Computed values

r2SCAN+U gives BaAg₂MnV₂O₈(101̄0) surface [P3̄] (outermost layer O (out of AgVO₂), subsurface AgVO (out of AgVO₂) and O) an outer atoms move out from slab middle (O) of -0.67 Å. PBE0 predicts that calcium at the hafnium position adjacent to tin at the hafnium position in baddeleyite-type HfO₂ has a binding energy (positive if they attract) (Ca_Hf(-2) + Sn_Hf(0) → Ca_Hf–Sn_Hf(-2)) of 0.12 eV. r2SCAN with HSE06 band edges gives titanium at the vanadium position in TlVO(SO₄)₂ [P2₁2₁2₁] (in the growth limit that most favours this defect) (remark: further charges may be stable) a formation energy with Fermi level in mid gap of 1.20 eV. r2SCAN gives the (100) surface of Ru2Ge3 [P-4c2] (ending in Ge over 2 Ru and, on the other side, ending in Ge over Ge and 2 Ru) a mean surface energy of 2.04 J/m² and a mean tensile surface stress averaged over directions of 2.4 N/m. r2SCAN+rVV10 gives ordered Hg₀.₈Zn₀.₂Te(011̄2) surface [R3m] (outermost layer half a layer of Hg, subsurface Te, Hg, Te, Hg, Te, Hg and Te) a work function of 5.32 eV. HSE06 gives a random substitutional alloy of Al₀.₉₃₃Ru₀.₀₆₇As [F4̄3m] a theoretical band gap of 0.93 eV. HSE06 predicts that ordered GaSb₀.₂₅As₀.₇₅(1 0 0) surface [P4̄3m] (outermost layer half a layer of As, subsurface 2 Ga, from the bulk band edges) has an ionization potential of 5.19 eV. HSE06 predicts that a native silver interstitial in AgBS₂ [R3c] (remark: further charges may be stable) has a transition level above valence band (+1/-1) of 2.14 eV and a transition level below conduction band (+1/-1) of 0.89 eV. r2SCAN+rVV10 predicts that CeCu₂Cl₆ [R3] has a layer strain when freed of 0.0 %, a layer spacing in the crystal of 6.10 Å and a shortest contact between layers of 3.65 Å. r2SCAN with HSE06 band edges predicts that copper on the scandium site in CuScS₂ [P3m1] (in the growth limit that most favours this defect) (remark: further charges may be stable) has a formation energy with Fermi level in mid gap of -0.08 eV. HSE06 predicts that nitrogen at the selenium position adjacent to a selenium vacancy in 2H-WSe₂ has a binding energy (positive if they attract) (Fermi level at the valence band's top) of 1.23 eV, a binding energy (positive if they attract) (Fermi level at mid-gap) of 0.35 eV and a binding energy (positive if they attract) (between neutral defects) of 0.72 eV. r2SCAN predicts that a random substitutional alloy of Ta₀.₅Hf₀.₅Al₃ [I4/mmm] has a volume of 16.3 Å³ per atom. r2SCAN predicts that a self-trapped hole in BiGaIr2S6 [P21/m] (remark: no self-trapped carrier was found) has a trapping energy of 0.00 eV. DD-RSH-CAM predicts that nitrogen at the oxygen position in SrBi₂Nb₂O₉ [Cmc2₁] (Wyck. 8b, frac. coords. 0.08 0.48 0.2) (remark: further charges may be stable) has a transition level above valence band (+3/+2) of 1.81 eV, a transition level below conduction band (+3/+2) of 2.53 eV, a transition level above valence band (+2/-1) of 2.00 eV and a transition level below conduction band (+2/-1) of 2.34 eV. HSE06 gives nitrogen at the oxygen position in CaAlTaO₅ [C2/c] (on the 4e position, fractional coordinates 0, 0.07, 0.25) (remark: further charges may be stable) a transition level above valence band (0/-1) of 2.19 eV and a transition level below conduction band (0/-1) of 3.35 eV. r2SCAN with HSE06 band edges predicts that chlorine at the oxygen position in BaPd(SO₄)₂ [C2/m] (most favourable growth environment for this defect, position 4i, (x, y, z) = (0.36, 0, 0.03)) has a formation energy with Fermi level at valence band top (charge +1) of 0.53 eV, a formation energy with Fermi level at valence band top (charge 0) of 2.55 eV and a formation energy with Fermi level at valence band top (charge -1) of 4.62 eV.